Calculated properties

Formula & Space group & System & Theory & Remark & ΔE$_{sub}$ [eV] \\
\hline
L12 Ni3Sn & Pm-3m & Na substituting for Sn, 1 in 8 & PET-OMat-S (machine-learned potential) & - & 2.74 \\
Ag3BiTe4 & C2/m & Sb substituting for Te (next to 4 Ag and 2 Bi), 1 in 12 & HSE06 & doubtful: it includes the strain energy of another functional's geometry & 0.65 \\
monoclinic PbLiBr$_{3}$ & P2$_{1}$/m, monoclinic & point defect Cu$_\text{Pb}$, 1-in-6 replacement & PET-OMat-S (machine-learned potential) & - & 2.24 \\
tetragonal Zn$_{3}$La$_{2}$Ca & P4/mmm, tetragonal & point defect Li$_\text{Zn}$ (next to 4 Ca and 4 La), 1-in-12 replacement & PBEsol & - & 0.48 \\
cubic ZnNiCoTi & F-43m, cubic & point defect Pt$_\text{Co}$, 1-in-8 replacement & HSE06 & doubtful: it includes the strain energy of another functional's geometry & -1.65 \\
triclinic Pt$_{2}$Ta$_{2}$HfS$_{10}$ & P-1, triclinic & point defect As$_\text{S}$ (next to 1 Hf and 2 Ta), 1-in-20 replacement & rev-vdW-DF2 & doubtful: it includes the strain energy of another functional's geometry & 1.92 \\
tetragonal cadmium oxide & I4/mcm, tetragonal & point defect N$_\text{O}$, 1-in-16 replacement & r²SCAN & - & 4.77 \\
monoclinic lead sulfide & P2$_{1}$/m, monoclinic & point defect Au$_\text{Pb}$ (6-fold site), 1-in-16 replacement & r²SCAN & - & 2.10 \\
rhombohedral In$_{2}$Sb$_{2}$S$_{3}$Te$_{3}$ & R3m, rhombohedral & point defect P$_\text{S}$ (site 3 of 3), 1-in-12 replacement & optB88-vdW & doubtful: it includes the strain energy of another functional's geometry & 1.67 \\
rhombohedral Sc$_{2}$SiTe & R-3m, rhombohedral & point defect P$_\text{Si}$, 1-in-7 replacement & HSE06 & - & -2.18 \\
orthorhombic CuPt$_{2}$Fe & Pmmm, orthorhombic & point defect Ru$_\text{Fe}$, 1-in-8 replacement & MACE-MPA-0 (machine-learned potential) & - & 1.36 \\
rhombohedral GaCuNiSr & R3m, rhombohedral & point defect Li$_\text{Cu}$, 1-in-8 replacement & r²SCAN+SOC & doubtful: it includes the strain energy of another functional's geometry & 0.18 \\